DFT results

| Compound | System | Functional | Remark | Result |
|---|---|---|---|---|
| α-cristobalite SiO2(101) with 4.9 OCH3 per nm² | surface O atom (bonded to C and Si, and to Al of the adsorbate; 0.9 Å below the adsorbate-free surface's top heavy atom) beside reacted AlMe2Cl (split into CH3AlCl (on O) and C2H6 (with CH3 from the slab, with no bond to the surface)), coverage 0.61 per nm² | r2SCAN+rVV10 | other products may be lower | bond length O-C 1.47 Å; bond length O-Si 1.68 Å; bond length O-Al (to the adsorbate) 1.98 Å |
| bare m-ZrO2(-111) surface | O atom (bonded to C, and to Zr of the surface) of intact adsorbed EtCOOH, coverage 0.75 per nm² | r2SCAN+rVV10 | at best metastable, as a reacted form is lower; a bond of the surface opens | bond length O-C 1.33 Å; bond length O-Zr (to the surface) 2.05 Å; height above the adsorbate-free surface's top heavy atom 0.7 Å |
| bare Cu(111) | O atom (in C10H14CuO4; bonded to C and Cu; one of 2 alike) of the adsorbed product of the step Cu(acac)2 → Cu(acac)* + acac*, coverage 1.14 per nm² | r2SCAN+rVV10 | the product may have lower forms | bond length O-C 1.25 Å; bond length O-Cu 2.06 Å; height above the adsorbate-free surface's top heavy atom 2.8 Å |
| bare m-HfO2(001) surface | O atom (in C3H7O; bonded to C, and to Hf of the surface; accepting an H bond from O) of reacted iPrOH (split into C3H7O (on Hf) and H (on O)), coverage 0.95 per nm² | r2SCAN+rVV10 | the surface is metastable, as it has a lower form; other products may be lower | bond length O-C 1.44 Å; bond length O-Hf (to the surface) 1.96 Å; hydrogen-bond length from H to its acceptor (accepted from O) 1.88 Å; height above the adsorbate-free surface's top heavy atom 0.7 Å |
| OH/H-terminated Ge(100)-(2×1) (one of each per dimer, all OH on the same side of the dimer row) | O atom (in C5H2F6O2; bonded to C, and to Ge of the surface; accepting an H bond from O) of reacted hexafluoroacetylacetone (enol) (turned into C5H3F6O3 (with OH from the slab, on Ge)), coverage 0.78 per nm² | r2SCAN+rVV10 | other products may be lower | bond length O-C 1.43 Å; bond length O-Ge (to the surface) 1.84 Å; hydrogen-bond length from H to its acceptor (accepted from O) 1.73 Å; height above the adsorbate-free surface's top heavy atom 0.0 Å |